{"formula": "(110) tetragonal lanthanum dicarbide surface", "case": "slab thickness = 14.0 Å", "xc": "DFT-r2SCAN", "E_vac − E_F [eV]": 2.24}
{"formula": "(0001) C40 chromium disilicide surface", "sg": "P6222", "case": "slab thickness = 10.6 Å", "xc": "DFT-r2SCAN", "remark": "doubtful", "E_vac − E_F [eV]": 4.22, "observed": "CrSi2 (P6222): work function = 3.78 eV"}
{"formula": "BaNiS2", "sg": "P4/nmm", "case": "(100) surface, 8.7 Å film", "xc": "DFT-PBE", "E_vac − E_F [eV]": 3.87}
{"formula": "Pd-Al compound PdAl2", "sg": "Fm-3m", "case": "(111) face, slab thickness = 17.2 Å", "xc": "AM05", "E_vac − E_F [eV]": 3.90}
{"formula": "Mn2Sb", "sg": "P4/nmm", "case": "(100) surface, 5.8 Å film", "xc": "DFT-PBEsol", "remark": "not the ground state", "E_vac − E_F [eV]": 4.21}
{"formula": "Fe4SeTe3", "sg": "Amm2", "case": "two-dimensional crystal, layer count 1", "xc": "PBE+D3(BJ)", "remark": "doubtful", "E_vac − E_F [eV]": 4.21}
{"formula": "La-Mg compound La3Mg", "sg": "Pm-3m", "case": "(111) face, slab thickness = 5.8 Å", "xc": "DFT-PBEsol", "E_vac − E_F [eV]": 3.18}
{"formula": "(010) Hg6SeTe5 surface", "sg": "Cm", "case": "slab thickness = 20.5 Å", "xc": "DFT (LDA)", "E_vac − E_F [eV]": 5.06}
{"formula": "(100) monoclinic cobalt monogermanide surface", "case": "slab thickness = 11.3 Å", "xc": "DFT (LDA)", "E_vac − E_F [eV]": 4.79}
{"formula": "(0001) hexagonal tantalum disilicide surface", "case": "slab thickness = 13.2 Å", "xc": "DFT-PBEsol", "E_vac − E_F [eV]": 4.29, "observed": "TaSi2 (P6222): work function = 4.71 eV (298 K)"}
{"formula": "PtNiSi2", "sg": "Pmc21", "case": "(010) surface, 5.9 Å film", "xc": "optB88-vdW", "E_vac − E_F [eV]": 4.73}
{"formula": "La2GaAl2As", "sg": "Imm2", "case": "(010) surface, 6.5 Å film", "xc": "DFT-PBEsol", "E_vac − E_F [eV]": 3.25}
{"formula": "(100) rutile vanadium dioxide surface", "sg": "P42/mnm", "case": "slab thickness = 6.9 Å", "xc": "DFT-PBE", "E_vac − E_F [eV]": 5.75, "observed": "VO2 (P21/c): work function = 4.81 eV"}
{"formula": "Ag-Zn compound Ag3Zn", "case": "slab cut parallel to the (111) plane, ~9 Å thick, outermost Ag replaced by Pt", "xc": "DFT-PBE", "E_vac − E_F [eV]": 5.17}
{"formula": "titanium tin selenide TiSn2Se6", "case": "two-dimensional crystal", "xc": "DFT-PBE", "E_vac − E_F [eV]": 5.63}
{"formula": "zinc indium sulfide Zn2In2S5", "sg": "P63mc", "case": "two-dimensional crystal, layer count 1", "xc": "PBE+D3(BJ)", "remark": "doubtful", "E_vac − E_F [eV]": 3.81}
{"formula": "(11-20) Nb3CN2 surface", "sg": "P-6m2", "case": "slab thickness = 4.5 Å", "xc": "DFT-PBE", "E_vac − E_F [eV]": 3.85}
{"formula": "zirconium titanium carbide ZrTiC", "sg": "R3m", "case": "(11-20) face, slab thickness = 6.4 Å", "xc": "PW91", "E_vac − E_F [eV]": 2.45}
{"formula": "Ta5Nb", "sg": "P2/m", "case": "(100) surface, 8.5 Å film", "xc": "DFT-PBE", "E_vac − E_F [eV]": 3.90}
{"formula": "yttrium gold germanide YAuGe", "sg": "P63mc", "case": "(11-20) face, slab thickness = 6.7 Å", "xc": "DFT-PBE", "E_vac − E_F [eV]": 4.18}
{"formula": "(010) β-zirconium monosilicide surface", "sg": "Cmcm", "case": "slab thickness = 14.9 Å", "xc": "DFT-PBE", "E_vac − E_F [eV]": 3.23}
{"formula": "palladium monosilicide", "case": "slab cut parallel to the (001) plane, film thickness ~12 Å", "xc": "DFT-r2SCAN", "E_vac − E_F [eV]": 4.66}
{"formula": "Cd2AsI", "sg": "P3m1", "case": "two-dimensional crystal, 2-layer stack", "xc": "PBE+D3(BJ)", "remark": "doubtful", "E_vac − E_F [eV]": 4.28}
{"formula": "Hf3S4Se2", "case": "Br_S defect (site 3 of 4) in a sheet, 1/12 substitution", "xc": "WC", "remark": "doubtful", "E_vac − E_F [eV]": 4.94}